Simulation summary

CdSnBr6 (space group R-3) | DFT (PBEsol) | mh* (harmonic average over directions): 0.643 m_e | Hill shear modulus: 11.93 GPa | Young's modulus (Voigt–Reuss–Hill average): 30.44 GPa | single-crystal elastic constant C11: 33.54 GPa | single-crystal elastic constant C12: 11.35 GPa
NbRuPtPd (space group Pmmm, no. 47) | DFT (PBEsol) | cell volume per atom: 15 Å^3/atom